Simulation summary

formula  case  functional  remark  base-10 logarithm of the high-pressure limiting rate constant (in s⁻¹) at 200 °C  base-10 logarithm of the high-pressure limiting rate constant (in s⁻¹) at 300 °C  base-10 logarithm of the high-pressure limiting rate constant (in s⁻¹) at 400 °C
gas-phase reaction Ta(NtBu)H(NEt2)2 → Ta(NtBu)(NEt2) + HNEt2  -  transition-state theory on ωB97M-V//PBE0-D3(BJ)  not checked against measurements; the saddle lies below the separated products  -16.9  -10.4  -6.3
gas-phase reaction Y(NiPr2)3 → YH(NiPr2)2 + iPrN=CMe2  -  transition-state theory on ωB97M-V//PBE0-D3(BJ)  not checked against measurements; the saddle lies below the separated products  1.8  4.4  5.8
gas-phase reaction InMe2(nBu) → InHMe2 + C4H8  C4H8: 1-butene  transition-state theory on ωB97M(2)//PBE0-D3(BJ)  not checked against measurements  -3.7  -0.8  1.2
gas-phase reaction Ca(OiPr)2 → Ca(OH)(OiPr) + propene  -  transition-state theory on CCSD(T)//PBE0-D3(BJ)  not checked against measurements  -16.6  -11.4  -7.7
gas-phase reaction V(NtBu)(NMe2)3 → V(NtBu)H(NMe2)2 + MeN=CH2  -  transition-state theory on ωB97M(2)//PBE0-D3(BJ)  not checked against measurements  -7.6  -4.0  -1.5
gas-phase reaction GaH2I → GaH + HI  -  transition-state theory on ωB97M(2)//PBE0-D3(BJ)  not checked against measurements  -9.6  -5.5  -2.6
gas-phase reaction SnMe3(NHiPr) → SnHMe3 + HN=CMe2  -  transition-state theory on PBE0-D3(BJ)  not checked against measurements  -12.3  -7.8  -4.6
gas-phase reaction Mo(OEt)5 → MoH(OEt)4 + MeCHO  -  transition-state theory on ωB97M-V//PBE0-D3(BJ)  not checked against measurements  -5.7  -2.3  0.1
the gas-phase reaction SnH3(iPr) → SnH4 + propene  -  transition-state theory on PBE0-D3(BJ)  not checked against measurements  -23.8  -17.3  -12.7
gas-phase reaction ZnH(OtBu) → Zn + tBuOH  -  transition-state theory on CCSD(T)//PBE0-D3(BJ)  not checked against measurements  -14.5  -9.5  -6.0
the gas-phase reaction GeMe3(StBu) → GeMe3(SH) + Me2C=CH2  -  transition-state theory on ωB97M(2)//PBE0-D3(BJ)  not checked against measurements  -13.2  -8.5  -5.1
gas-phase reaction SnH3(NEt2) → SnH4 + EtN=CHMe  -  transition-state theory on ωB97M-V//PBE0-D3(BJ)  not checked against measurements  -14.6  -9.7  -6.3
gas-phase reaction AsH2(iPr) → AsH + C3H8  -  transition-state theory on CCSD(T)//ωB97M-V  not checked against measurements; the products need a change of spin  -9.3  -5.4  -2.6
gas-phase reaction Si(NHEt)(NMe2)3 → SiH(NMe2)3 + HN=CHMe  -  transition-state theory on PBE0-D3(BJ)  not checked against measurements  -21.8  -15.7  -11.4
gas-phase reaction AlH2(OEt) → AlH + EtOH  -  transition-state theory on r²SCAN-D4//PBE0-D3(BJ)  not checked against measurements  -17.8  -12.3  -8.5
gas-phase reaction Ti(NEt2)(OMe)3 → Ti(NHEt)(OMe)3 + C2H4  -  transition-state theory on ωB97M(2)//PBE0-D3(BJ)  not checked against measurements  -17.8  -12.3  -8.5
gas-phase reaction InH2(NiPr2) → InH + HNiPr2  -  transition-state theory on ωB97M(2)//PBE0-D3(BJ)  not checked against measurements  -9.1  -5.2  -2.4
gas-phase reaction Sn(NEtMe)4 → Sn(NHMe)(NEtMe)3 + C2H4  -  transition-state theory on ωB97M(2)//PBE0-D3(BJ)  not checked against measurements  -15.8  -10.7  -7.1
gas-phase reaction In(NiPr2)3 → InH(NiPr2)2 + iPrN=CMe2  -  transition-state theory on ωB97M-V//PBE0-D3(BJ)  not checked against measurements  -2.1  0.5  2.4
gas-phase reaction SiMe3(OiPr) → SiMe3(OH) + propene  -  transition-state theory on PBE0-D3(BJ)  not checked against measurements  -14.2  -9.3  -5.8
gas-phase reaction Cd(OMe)2 → CdH(OMe) + HCHO  -  transition-state theory on PBE0-D3(BJ)  not checked against measurements  -3.2  -0.4  1.7
gas-phase reaction SeH(NiPr2) → Se + HNiPr2  -  transition-state theory on ωB97M(2)//PBE0-D3(BJ)  not checked against measurements; the products need a change of spin  -1.8  0.8  2.6
gas-phase reaction W(NtBu)2H(NMe2) → W(NtBu)2 + HNMe2  -  transition-state theory on PBE0-D3(BJ)  not checked against measurements; the saddle lies below the separated products  -18.0  -11.6  -7.2
the gas-phase reaction Al(NMe2)3 → AlH(NMe2)2 + MeN=CH2  -  transition-state theory on r²SCAN-D4//PBE0-D3(BJ)  not checked against measurements; the saddle lies below the separated products  -4.7  -1.5  0.8
gas-phase reaction B(OiPr)3 → B(OH)(OiPr)2 + propene  -  transition-state theory on PBE0-D3(BJ)  not checked against measurements  -14.3  -9.3  -5.8
gas-phase reaction BMe2(iPr) → BHMe2 + propene  -  transition-state theory on r²SCAN-D4//PBE0-D3(BJ)  not checked against measurements  -2.2  0.3  2.1
gas-phase reaction Hf(NEtMe)(OMe)3 → Hf(NHMe)(OMe)3 + C2H4  -  transition-state theory on CCSD(T)//PBE0-D3(BJ)  not checked against measurements  -18.1  -12.7  -8.8
gas-phase reaction InCl2(NHMe) → InHCl2 + HN=CH2  -  transition-state theory on ωB97M-V//PBE0-D3(BJ)  not checked against measurements  -5.7  -2.4  -0.1
gas-phase reaction GeH3(OiPr) → GeH2 + iPrOH  -  transition-state theory on PBE0-D3(BJ)  not checked against measurements  -11.5  -7.1  -4.0
gas-phase reaction InH2(NEt2) → InH3 + EtN=CHMe  -  transition-state theory on CCSD(T)//PBE0-D3(BJ)  not checked against measurements  -1.2  1.3  3.0
gas-phase reaction RuHI2 → RuI + HI  -  transition-state theory on ωB97M-V//PBE0-D3(BJ)  not checked against measurements; the saddle lies below the separated products; unsure, as CCSD(T) disagrees; spin-orbit coupling is treated only roughly  -3.8  -0.3  2.2
gas-phase reaction TiHCl3 → TiCl2 + HCl  -  transition-state theory on r²SCAN-D4//PBE0-D3(BJ)  not checked against measurements; the saddle lies below the separated products; the program warned about an electronic state; the products need a change of spin  -11.9  -7.4  -4.2